| crystal | symmetry | case | functional | remark | result |
|---|---|---|---|---|---|
| a-InGaO (In:Ga = 1:5) | - | O atom (bonded to 3 Ga; 1.86 Å from the defect) at interstitial H (charge -1; as a hydroxyl; nearest metals Ga at 2.5 Å, In at 2.6 Å, Ga at 2.7 Å, Ga at 3.0 Å and Ga at 3.1 Å) | r²SCAN | such values missed their lab check; a learned potential made the glass; metals trap two of the electrons, and in HSE06 such forms are almost never as stable as charge +1 | C_Q(¹⁷O) 4.00 MHz; asymmetry parameter of the nuclear quadrupole interaction 0.71 |
| lithium–aluminum neutral-atom pair in isolation | - | energetically lowest electronic state obtained | scalar-relativistic r²SCAN | - | ε_HOMO(R = 1.2 Å) -4.76 eV; ε_HOMO(R = 1.3 Å) -4.54 eV; ε_HOMO(R = 1.4 Å) -4.34 eV; ε_HOMO(R = 1.5 Å) -4.14 eV; ε_HOMO(R = 1.6 Å) -3.98 eV; ε_HOMO(R = 1.8 Å) -3.70 eV |
| splitting of Mo(PF3)6* into co-products Mo(PF3)5* and PF3* on the (110) face of molybdenum | - | - | harmonic transition-state theory on rev-vdW-DF2 | this method missed its lab check on barriers; only an estimate, as no saddle converged; a reactant or product has no intact minimum; further bonds break past the saddle | base-10 logarithm of the forward reaction rate constant in s⁻¹ at 200 °C 1.8; base-10 logarithm of the forward reaction rate constant in s⁻¹ at 300 °C 3.6; base-10 logarithm of the forward reaction rate constant in s⁻¹ at 400 °C 4.9; log10 of the reaction probability per gas-surface collision at 300 °C -11.3 |
| CdS | No. 186 | Na replacing Cd at the I2 fault, (0001) plane,, in the q = -1 charge state | r²SCAN | - | Q_Bader(Na), site nearest the fault plane 0.84 e; nearest-neighbour distance of Na at the site closest to the fault plane 2.652 Å; Bader charge on Na in the bulk-like region far from the fault 0.84 e; distance between Na and its closest neighboring atom, far from the fault 2.653 Å |
| fluorinated wurtzite ZnO (10-10) surface with an F coverage of 11.9 nm⁻² | - | ligand transfer F* + SnCl4 → Cl* + SnFCl3, which hands Cl to a top Zn atom (originally bonded to 4 F and 1 O), periodic surface cell, 1.34 nm² in area | HSE06-D3(BJ)//r²SCAN+rVV10 | not checked against measurements; the surface is metastable, as it has a lower form | adsorption energy of the reactant in the initial state, negative when bound -0.91 eV; ΔE (separated reactants → separated products) -0.27 eV; reaction energy with products still adsorbed, relative to the separated reactants -1.21 eV; reaction energy of the product desorption step 0.95 eV |
| zinc-blende InAs | F-43m | interstitial Li, charge +1, no free-carrier scattering, 1e20 defects/cm³ | HSE06 (partly with r²SCAN force constants) + T-matrix and Boltzmann transport | the same calculation in r2SCAN missed its lab check on dopants that give free carriers; the defect's scattering is probably a little low | relative lowering of the 300 K lattice thermal conductivity 17 %; defect-induced thermal resistivity at 300 K 7.5 m K/kW |
| Hf(MeCp)2Me(OMe) adsorbed on bare Cu(111) | - | coverage 0.67 per nm², intact | rev-vdW-DF2 | the same calculation in r2SCAN+rVV10 missed its lab check | adsorption energy E_ads (negative = exothermic) -0.91 eV |
| monomeric trimethylaluminum on bare Pd(111) | - | coverage 0.95 × 10¹⁴ cm⁻², molecular state | r²SCAN+rVV10 | partly dissociated, with a bond stretched by over 18% | q_ads (Bader, net) 0.94 e; ΔΦ_ads -0.71 eV |